Calculated properties

Cd3Se2Te2Zn (space group R3m, rhombohedral) by MN12-SX → theoretical direct band gap 1.083 eV
LaLuO3 (space group Pnma, orthorhombic), (100) biaxial strain, ε = -2.4% by LAK → theoretical bandgap 4.93 eV; vs experimental value: unstrained LaLuO3 (perovskite, Pnma): optical gap 5.6 eV
SSb2Te2 (space group R-3m, rhombohedral) by r²SCAN → theoretical direct band gap 0.263 eV
PtS6SnZr (space group P3m1, trigonal), (0001) biaxial strain, ε = +1% by ωB97X → theoretical bandgap 5.82 eV
oxammite (C2H10N2O5), (100) biaxial strain, ε = +2.4% by rVV10 → theoretical bandgap 3.33 eV
AlCuSSe (space group I2_12_12_1, orthorhombic), (010) biaxial strain, ε = +2% by HSE06 → theoretical direct band gap 2.609 eV
Bi2Ge3Se6 (space group R3m, rhombohedral), at 0.5 GPa by r²SCAN+rVV10 → cell length a 3.959 Å, length of lattice vector c 61.41 Å, ρ 6.632 g/cm³, mean distance to the closest neighbouring atom 2.737 Å
C7H5N (space group Pc, monoclinic) by LDA → effective mass of electrons 2.29 m0
SnGeSi10 (space group P3m1) by r²SCAN (remark: doubtful: the gap is so narrow that the bands may be crossed or inverted) → theoretical direct band gap 0.720 eV
orthorhombic perovskite GeMgO3 by evGW@r²SCAN → absorption edge at α = 10 μm⁻¹ 6.842 eV, reflectance R at λ = 589 nm 7.841 %, index of refraction at 589 nm 1.778, optical constant k at λ = 589 nm 0.000, index of refraction at 193 nm 2.097, optical constant k at λ = 193 nm 0.029; vs experimental value: GeMgO3 (phase not stated): refractive index 1.755 (at 589 nm, middle principal value)
MgHg4S5 (space group P3m1), P3m1 order with 10% unlike pairs by HSE06 (remark: doubtful: two programs disagree under PBEsol) → E_form -0.48 eV atom⁻¹
MoSe4Te2W2 (space group P3m1, trigonal), (0001) biaxial strain, ε = +0.75% by r²SCAN+D3(BJ) → effective mass of electrons 0.44 m0
FeLaO3 (space group R-3c, rhombohedral), parallel spins by SCAN+rVV10 → total magnetic moment per atom 0.83 Bohr magnetons per atom; vs experimental value: FeLaO3 (orthorhombic perovskite, Pnma): saturation moment per atom 0.0088 μB (single crystal, in a saturating field, weak ferromagnetic moment of canted antiferromagnet)
Cu5NiZn2 (space group Pmmm, orthorhombic) by PET-OMat-S (machine-learned potential) → lowest optical-branch frequency at the BZ center (negative for an imaginary mode) 99.97 cm-1
Cu4HfZrSe6 (space group Pm), +1.6% uniaxial strain along [010] by r²SCAN+D3(BJ) → maximum distance from Se to its first-shell neighbors 2.807 Å, mean strain normal to the load axis -0.485 %
Cd5Se3Te3Zn (space group Pm, monoclinic) by r²SCAN-L → V/N 31.1 A^3/atom